Calculated properties

At the DFT-LDA level, NaTl-type LiZn(111) (Fd3̄m) (t_film = 7.0 Å) shows a work function φ of 3.0 eV.

According to r2SCAN meta-GGA, a (112̄0)-oriented film of intermetallic YGa₂ (approximately 13 Å thick, with Si on the outermost Ga sites) has a work function φ of 4.1 eV.